First-principles data

Task: estimate the ωB97M-V//ωB97X-D3(BJ) result for the exit-channel complex of the gas-phase Al(CH3)3 + AlH3 → AlH(CH3)2 + AlH2(CH3) ligand exchange (calculated as a singlet) (remark: not checked against measurements).
Answer: enthalpy at 298 K relative to the separated reactants -140.3 kJ/mol

Task: estimate the HSE06 (partly with r²SCAN force constants) + T-matrix and Boltzmann transport result for a lithium interstitial defect in hexagonal GaN (+1 charge state, 1 × 10²⁰ defects per cm³, excluding scattering by free carriers, isotropic average) (remark: the same calculation in r2SCAN missed its lab check on dopants that give free carriers; the defect's scattering is probably a little low).
Answer: lattice thermal conductivity at 200 K 268 W/(m K), lattice thermal conductivity at 400 K 119 W/(m K) and lattice thermal conductivity at 600 K 79.2 W/(m K)

Q: What does PBEsol give for AlN (wurtzite, P6_3mc) (monodomain (0001) layer at a biaxial strain of +1%) (remark: not checked against measurements)?
A: The piezoelectric constant d33,f of a clamped film (along its normal) is 5.50 pm/V.

Task: estimate the ωB97M-V//ωB97X-D3(BJ) result for the gas-phase dissociation GeCl2(NCMe)⁺ → GeCl2 + MeCN⁺ (NCMe: acetonitrile) (remark: not checked against measurements).
Answer: dissociation energy at 0 K 3.91 eV

Q: What does a mean-field microkinetic model on r²SCAN+rVV10//rev-vdW-DF2 (worse than guessing on published processes) give for thermal ALD of Ru on Ru(0001) from Ru(C6H6)(tmm), then NH3, then H2 (doses: 10 Pa for 2 s then 100 Pa for 10 s then 100 Pa for 10 s, with 5 s purges, tmm: trimethylenemethane) (remark: this model missed its lab check; the model has no sink for the precursor's carbon, so any that stays limits growth; no growth of Ru, with solid C favoured; that may be false, as this functional puts deposition too far uphill; not yet steady)?
A: The net Ru growth per cycle (100 °C) is 0.0056 atoms/nm² and the net Ru growth per cycle (200 °C) is 0.14 atoms/nm².

Task: estimate the r²SCAN on HSE06 geometries result for a missing silicon atom neighboring a missing nitrogen atom in β-Si3N4 (charge +1, spin 1, on the N site with 3 Si at a mean 1.73 Å, about C1 symmetry, nucleus: Si with 4 N at 1.69 to 1.74 Å, 1.69 Å from the atom with the most spin).
Answer: net spin on the atom (in its Voronoi cell) 0.009 electrons

Task: estimate the r²SCAN+rVV10 result for the reaction Si-C + HF → Si-F + H-C of one molecule with one Si-C bond in a-SiOC (9 at.% C, H-free, Si42C10O64 supercell) (reaction at Si having 2 Si–O and 2 Si–C bonds, cleaving a representative 1.89 Å bond to C that is 4-fold coordinated by Si at 84°, 103° and 112° to the cleaved bond) (remark: not checked against measurements; the glass is a bond-switching model).
Answer: energy of the molecule beside the bond before it reacts (relative to the free gas and the empty glass) 0.07 eV

Task: estimate the r²SCAN+rVV10 result for a polar o-phase (Pca21) Hf0.5Zr0.5O2 (101) film with 8 layers of metal ions and vacuum on both sides (c-axis polarization, alternating hafnium and zirconium planes, H2O uptake of 3 per 37 Å² per side) (remark: not checked against measurements; it may have no barrier to the lower form; only metastable).
Answer: spacing between cation layers 1 and 2 (counted from the polarization's positive face) 1.585 Å, spacing between cation layers 2 and 3 (counted from the polarization's positive face) 1.903 Å, spacing between cation layers 3 and 4 (counted from the polarization's positive face) 1.837 Å, spacing between cation layers 4 and 5 (counted from the polarization's positive face) 1.828 Å, spacing between cation layers 5 and 6 (counted from the polarization's positive face) 1.846 Å and spacing between cation layers 6 and 7 (counted from the polarization's positive face) 1.818 Å